Calculated properties

When the reaction [C4H9S]* + MoO2Br2 → Br* + [C4H9S]MoO2Br* at a full inhibitor layer of butanethiol (bound by BuSH → C4H9S* + ½ H2; 5.6 per nm²), less one molecule per cell, on clean TiN(100) surface (1.78 nm² cell) is calculated with r2SCAN+rVV10 (remark: not checked against measurements; a higher saddle may lie on the way; from a constrained structure, not a true saddle; the reference layer relaxed to a lower form; the top may be a constrained point on the way into the layer), the apparent activation energy relative to the separated reactants is -0.28 eV. We ran optB88-vdW//r2SCAN+rVV10 on the reaction O-H* + WCl5 → O-WCl4* + HCl at a full inhibitor layer of (dimethylamino)trimethylsilane (bound by SiMe3(NMe2) + H* → SiC3H9* + C2H7N; 2.7 per nm²) on amorphous Al2O3 with 7.2 OH per nm² (1.11 nm² cell) (remark: not checked against measurements; from a constrained structure, not a true saddle; one patch of a glass that a learned potential made; the slab has a lower form) and found that its apparent activation energy relative to the separated reactants is 0.57 eV, its activation barrier from the adsorbed state is 1.45 eV and its ΔE$_{TS}$ = E$_{TS}$(with inhibitor) − E$_{TS}$(without inhibitor), best site on each surface is 1.98 eV. We ran r2SCAN+rVV10 on the reaction Ru(tmm)(CO)3 → C7H5O3Ru* + H* (by C-H scission; Ru(tmm)(CO)3 = tricarbonyl(trimethylenemethane)ruthenium) at a full inhibitor layer of pivalic acid (bound by tBuCOOH → C5H9O2* + ½ H2; 3.8 per nm²), less one molecule per cell, on bare (0001) face of ruthenium (1.57 nm² cell) (remark: not checked against measurements; the inhibitors move aside, over an unknown barrier; the top may be a constrained point on the way into the layer) and found that its apparent activation energy relative to the separated reactants is -0.14 eV and its ΔE$_{TS}$ = E$_{TS}$(with inhibitor) − E$_{TS}$(without inhibitor), best site on each surface is 3.49 eV. When the reaction O-H* + Ru(PhEt)(Et-chd) → O-Ru(PhEt)(Et-chd·H)* (Ru(PhEt)(Et-chd) = (1-ethyl-1,4-cyclohexadiene)(ethylbenzene)ruthenium) at a full inhibitor layer of (dimethylamino)trimethylsilane (bound by SiMe3(NMe2) + H* → SiC3H9* + C2H7N; 0.7 per nm²) on methylated amorphous SiO2 (a model of SiOCH), with 2.8 Si-CH3 and 1.4 OH per nm² (1.45 nm² cell) is calculated with r2SCAN+rVV10 (remark: not checked against measurements; a spectator ligand has slipped on or left its metal; one patch of a glass that a learned potential made; the slab may have a lower form), the apparent activation energy relative to the separated reactants is 1.35 eV and the ΔE$_{TS}$ = E$_{TS}$(with inhibitor) − E$_{TS}$(without inhibitor), best site on each surface is 0.86 eV. We ran r2SCAN+rVV10 on the reaction [CH3S]* + HfCp(NMe2)3 → NMe2* + [CH3S]Hf(C5H5)(NMe2)2 (HfCp(NMe2)3 = (cyclopentadienyl)tris(dimethylamido)hafnium) at a full inhibitor layer of methanethiol (bound by MeSH → CH3S* + ½ H2; 6.1 per nm²), less one molecule per cell, on bare (111) face of copper (1.48 nm² cell) (remark: not checked against measurements) and found that its apparent activation energy relative to the separated reactants is 0.63 eV, its activation barrier from the adsorbed state is 1.52 eV, its energy change of reaction from isolated reactants to adsorbed products is 0.21 eV and its overall energy change of reaction from isolated reactants to isolated products is 1.17 eV. We ran rev-vdW-DF2 on r2SCAN+rVV10 geometries on the reaction Ga-O + H2O → Ga-OH + H-O of one molecule with one Ga-O bond in amorphous Ga2O3 (at one 1.84 Å bond picked as typical, with the attacked Ga bonded to 5 O, and the leaving O to 3 Ga at angles of 99° and 129° to the bond) (remark: barely checked against measurements; a learned potential made the glass; other bonds change too; probably about 0.2 eV too low, to judge by coupled cluster on molecules; the search is unsure in glasses with a metal; the attacked bond doesn't fully break) and found that its E$_{TS}$ (vs. free gas + empty glass) is 1.24 eV. We ran r2SCAN+rVV10 on the reaction [C5H13O2Si]* + Ru(tmm)(CO)3 → [C5H13O2Si]Ru(tmm)(CO)2* + CO (Ru(tmm)(CO)3 = tricarbonyl(trimethylenemethane)ruthenium) at a full inhibitor layer of trimethoxy(propyl)silane (bound by Si(nPr)(OMe)3 + H* → SiC5H13O2* + CH4O; 2.5 per nm²), less one molecule per cell, on amorphous HfO$_2$ surface bearing 6.7 OH groups per nm² (1.19 nm² cell) (remark: not checked against measurements; an unconfirmed saddle; one patch of a glass that a learned potential made) and found that its apparent activation energy relative to the separated reactants is 1.15 eV and its activation barrier from the adsorbed state is 1.85 eV. When the reaction Ta(NMe2)5 → Ta(NMe2)4* + NMe2* (Ta(NMe2)5 = pentakis(dimethylamido)tantalum) at a full inhibitor layer of bis(dimethylamino)dimethylsilane (bound by SiMe2(NMe2)2 → SiC4H12N* + C2H6N*; 1.3 per nm²), less one molecule per cell, on bare W(110) (1.48 nm² cell) is calculated with r2SCAN+rVV10 (remark: not checked against measurements), the apparent activation energy relative to the separated reactants is -0.42 eV, the activation barrier from the adsorbed state is 0.81 eV, the ΔE$_{TS}$ = E$_{TS}$(with inhibitor) − E$_{TS}$(without inhibitor), best site on each surface is 2.12 eV and the energy change of reaction from isolated reactants to adsorbed products is -2.09 eV. We ran rev-vdW-DF2//r2SCAN+rVV10 on the reaction O-H* + Ru(EtCp)2 → O-Ru(EtCp)* + EtCpH (Ru(EtCp)2 = bis(ethylcyclopentadienyl)ruthenium) at a full inhibitor layer of bis(dimethylamino)dimethylsilane (bound by SiMe2(NMe2)2 + H* → SiC4H12N* + C2H7N; 3.1 per nm²) on amorphous Ta2O5 with 4.7 OH per nm² (1.27 nm² cell) (remark: not checked against measurements; from a constrained structure, not a true saddle; one patch of a glass that a learned potential made; the slab has a lower form) and found that its apparent activation energy relative to the separated reactants is 6.04 eV, its activation barrier from the adsorbed state is 6.59 eV and its ΔE$_{TS}$ = E$_{TS}$(with inhibitor) − E$_{TS}$(without inhibitor), best site on each surface is 5.77 eV. When the reaction N-H* + Hf(MeCp)2Me2 → N-Hf(MeCp)2Me* + CH4 (Hf(MeCp)2Me2 = dimethylbis(methylcyclopentadienyl)hafnium) at a full inhibitor layer of acetylacetone (enol) (bound by Hacac + NH2* → C5H7O2* + NH3; 3.4 per nm²), less one molecule per cell, on a-Si$_3$N$_4$ with an areal density of 4.3 per nm² for NH$_2$ and 4.3 per nm² for NH (1.16 nm² cell) is calculated with rev-vdW-DF2//r2SCAN+rVV10 (remark: not checked against measurements; its edge-sharing tetrahedra may be unusually reactive; one patch of a glass that a learned potential made; the slab has a lower form), the apparent activation energy relative to the separated reactants is 1.71 eV, the activation barrier from the adsorbed state is 2.52 eV, the ΔE$_{TS}$ = E$_{TS}$(with inhibitor) − E$_{TS}$(without inhibitor), best site on each surface is 1.48 eV and the overall energy change of reaction from isolated reactants to isolated products is -0.12 eV. When the reaction Si-O + HBr → Si-Br + H-O of one molecule with one Si-O bond in organosilica glass (SiCOH) with Si:CH3 = 3:2 (model composition Si$_{27}$C$_{18}$O$_{45}$H$_{54}$) (lowest found in a search over such bonds) is calculated with rev-vdW-DF2 on r2SCAN+rVV10 geometries (remark: barely checked against measurements; the glass is a bond-switching model; probably about 0.2 eV too low, to judge by coupled cluster on molecules), the E$_{TS}$ (vs. free gas + empty glass) is 0.72 eV. When the reaction P-O + H2O → P-OH + H-O of one molecule with one P-O bond in phosphorus-doped oxide (PSG) with 1 P per 8 Si (Si$_{32}$P$_4$O$_{74}$ cell) (at one 1.54 Å bond picked as typical, with the attacked P bonded to 4 O, and the leaving O to 1 P and 1 Si at an angle of 157° to the bond) is calculated with r2SCAN on r2SCAN+rVV10 geometries (remark: barely checked against measurements; the glass is a bond-switching model; probably about 0.2 eV too low, to judge by coupled cluster on molecules; the highest of 2 saddles; the H passes by way of another atom; a higher saddle may lie on the way), the E$_{TS}$ (vs. free gas + empty glass) is 1.49 eV. When the reaction Ge-S + HF → Ge-F + H-S of one molecule with one Ge-S bond in GeS$_2$ in non-crystalline form (at one 2.23 Å bond picked as typical, with the attacked Ge bonded to 4 S, and the leaving S to 2 Ge at an angle of 109° to the bond) is calculated with PBE0-D3(BJ) on r2SCAN+rVV10 geometries (remark: barely checked against measurements; a learned potential made the glass; probably about 0.2 eV too low, to judge by coupled cluster on molecules), the E$_{TS}$ (vs. free gas + empty glass) is 1.15 eV and the barrier height from the molecule's lowest-energy configuration adjacent to the bond is 1.09 eV. We ran HSE06-D3(BJ)//r2SCAN+rVV10 on the reaction O-[C3H9Si]* + Ru(EtCp)2 → O-Ru(EtCp)* + [C3H9Si]EtCp (Ru(EtCp)2 = bis(ethylcyclopentadienyl)ruthenium) at a full inhibitor layer of (dimethylamino)trimethylsilane (bound by SiMe3(NMe2) + H* → SiC3H9* + C2H7N; 2.7 per nm²) on a-WO$_3$ surface (4.1 OH nm⁻²) representing the native oxide of tungsten (1.46 nm² cell) (remark: not checked against measurements; from a constrained structure, not a true saddle; one patch of a glass that a learned potential made) and found that its apparent activation energy relative to the separated reactants is 4.68 eV and its activation barrier from the adsorbed state is 5.43 eV. When the reaction [C5H4N]* + Hf(NMe2)4 → NMe2* + [C5H4N]Hf(NMe2)3* (Hf(NMe2)4 = tetrakis(dimethylamido)hafnium) at a full inhibitor layer of pyridine (bound by pyridine → C5H4N* + H*; 3.8 per nm²) on clean (001) surface of C54-type TiSi$_2$ (1.57 nm² cell) is calculated with r2SCAN+rVV10 (remark: not checked against measurements; from a constrained structure, not a true saddle; the slab has a lower form), the apparent activation energy relative to the separated reactants is 2.74 eV and the activation barrier from the adsorbed state is 3.48 eV. When the reaction O-H* + Ru(EtCp)2 → O-Ru(EtCp)* + EtCpH (Ru(EtCp)2 = bis(ethylcyclopentadienyl)ruthenium) at a full inhibitor layer of acetylacetone (enol) (bound by Hacac + OH* → C5H7O2* + H2O; 2.8 per nm²) on (0001) surface of wurtzite CoO bearing 5.7 bridging OH groups per square nanometre, representing cobalt native oxide (1.40 nm² cell) is calculated with HSE06-D3(BJ)//r2SCAN+rVV10 (remark: not checked against measurements; a higher saddle may lie on the way; an unconfirmed saddle; other bonds change too), the apparent activation energy relative to the separated reactants is 3.96 eV, the activation barrier from the adsorbed state is 4.71 eV and the ΔE$_{TS}$ = E$_{TS}$(with inhibitor) − E$_{TS}$(without inhibitor), best site on each surface is 2.79 eV.